First-principles data

Ag$_{2}$CaGe$_{2}$ (space group Fmmm, orthorhombic) by DFT (PBEsol) => DOS within ~0.4 eV of E$_{F}$ 0.312 states/eV per atom
AlB$_{2}$ (space group P6/mmm, hexagonal) by HISS => DOS within ~0.4 eV of E$_{F}$ 0.102 states/eV per atom
GaAl6P3As4 (space group C2/m) by DFT (PBEsol) => DOS within ~0.4 eV of E$_{F}$ 0.361 states/eV per atom, VRH shear modulus G 38.03 GPa, modulus of elasticity (Hill average) 100.5 GPa, Hill-averaged Poisson ratio 0.321, longitudinal sound speed in the polycrystalline material 5.798 km/s, transverse sound velocity v$_{t}$ of the polycrystalline aggregate 2.977 km/s
Y3Ag2Al (space group P4/mmm) by DFT (PBEsol) => DOS within ~0.4 eV of E$_{F}$ 0.755 states/eV per atom